r2SCAN predicts that hydrogen at an interstitial site paired with antisite phosphorus on the indium sublattice (H$_{\mathrm{i}}$–P$_{\mathrm{In}}$) in ZB InP (charge +1, C3v symmetry, atom: the defect's H, with 1 P as neighbours) (remark: further local modes may be missing) has an on-site force constant along the stiffest axis (all other atoms fixed) of 19.6 eV/Å², an on-site IFC (intermediate axis, other atoms fixed) of 2.02 eV/Å², an on-site IFC (softest axis, other atoms fixed) of 2.02 eV/Å² and a decrease in harmonic zero-point energy on replacing hydrogen with deuterium of 68 meV.